Simulation summary

Crystal & Space group & System & Method & Remark & Result \\
\hline
tetragonal TiMnAl$_{2}$ intermetallic & P4/mmm, tetragonal & (100) facet, outermost layer half a layer of Al, subsurface TiMn & r2SCAN meta-GGA & - & outward relaxation of surface Al atoms relative to the slab center -0.10 Å \\
trigonal Sm$_{2}$O$_{2}$(CN$_{2}$) & P-3m1, trigonal & chlorine at the oxygen position (Cl$_\text{O}$) & r2SCAN with HSE06 band edges & further charges may be stable & ZPL energy for hole capture by the 0 charge state 4.33 eV; d$_{FC}$ (hole capture, initial charge state 0) 0.83 eV; average vibrational quantum for hole capture by a center of charge 0 56 meV; lower-bound Huang-Rhys factor for capture of a hole by the defect with charge 0 14.9; classical activation energy for non-radiative capture of a hole by the defect with charge 0 3.69 eV; free-to-bound emission peak (radiative hole capture, initial q = 0) 3.50 eV \\
orthorhombic vanadium arsenide(010) surface & Cmcm, orthorhombic & outermost layer As, subsurface 2 V & r2SCAN meta-GGA & - & outward relaxation of surface As atoms relative to the slab center 0.02 Å \\
tetragonal barium copper oxide (BaCu$_{2}$O$_{2}$) & I4$_{1}$/amd, tetragonal & oxygen vacancy (V$_\text{O}$) & HSE06 hybrid DFT & further charges may be stable & charge-state transition level (2+/+) referenced to the VBM 0.01 eV; charge-state transition level (2+/+) under the CBM 2.58 eV; charge-state transition level (+/0) referenced to the VBM 0.68 eV; charge-state transition level (+/0) under the CBM 1.90 eV \\
orthorhombic Ag$_{3}$NbSe$_{2}$S$_{2}$(111) surface & Cmm2, orthorhombic & outermost layer Ag (out of Ag$_{2}$Se), subsurface S, from the bulk band edges & HSE06 hybrid DFT & - & valence band maximum below the vacuum level 5.09 eV \\
monoclinic zirconia & P2$_{1}$/c, monoclinic & strontium at the zirconium position paired with titanium at the zirconium position (Sr$_\text{Zr}$–Ti$_\text{Zr}$) & HSE06 hybrid DFT & - & E$_{b}$ for E$_{F}$ at midgap (energy cost of separating the pair) 0.51 eV; E$_{b}$ for E$_{F}$ at the CBM (energy cost of separating the pair) -0.23 eV \\
1T-platinum disulfide & P-3m1, trigonal & manganese at the platinum position (Mn$_\text{Pt}$) & r2SCAN+rVV10 with HSE06 band edges & - & FWHM at 300 K of the luminescence from hole capture by a centre of charge -1 0.20 eV \\
C2H4O6P2Sn2 & P21/c & (11-1) surface, ending in Sn (out of SnC) over O, O, half a plane of O, P, HO, Sn, H, H2PO2, C (out of SnC) and C, from the bulk band edges & HSE06 hybrid DFT & - & EA 2.09 eV \\